Simulation summary

compound; symmetry; method; result
Ba3Rh4Sn4; I-43m; r²SCAN; "colour CIELAB (L*) 74; colour CIELAB (a*) -3; colour CIELAB (b*) 2; colour CIELAB (C*) 4"
kyanite-type Al₂GeO₅; -; r²SCAN; mean electron mass 0.44 m_e
InRu₂NiSc₄; R-3m; r²SCAN; "electrons per atom (filled shells, In 5s) 1.2; band centre from the Fermi level (filled shells, In 5s) -6.41 eV; electrons per atom (filled shells, In 5p) 2.6; band centre from the Fermi level (filled shells, In 5p) -2.49 eV"
GeOF2; Pnna; r2SCAN+rVV10 shifted to the HSE06 gap; "refractive index at 589 nm (along a) 1.51; refractive index at 589 nm (along b) 1.52; refractive index at 589 nm (along c) 1.50"
Ga₂InSe₄; P-42m; r2SCAN+rVV10; "interband ε2 (0.5 eV) 4.7; interband ε2 (0.75 eV) 4.3; interband ε2 (1 eV) 1.1; interband ε2 (1.25 eV) 0.29; interband ε2 (1.5 eV) 1.3; interband ε2 (2 eV) 0.53"
Rb2V4O9; P42/m; r2SCAN+U; "quadrupole coupling size (V) 8.91 MHz; highest NQR line (V) 1.90 MHz"
AlNi₆Si; P4/mmm; r²SCAN; "interband ε2 (0.5 eV) 51; interband ε2 (0.75 eV) 43; interband ε2 (1 eV) 47; interband ε2 (1.25 eV) 38; interband ε2 (1.5 eV) 31; interband ε2 (2 eV) 19"
PbBiFeTiO6; Imm2; r2SCAN+U; "electron mass (along b) 0.96 m_e; electron mass (along a) 1.9 m_e; electron mass (along c) 4.4 m_e"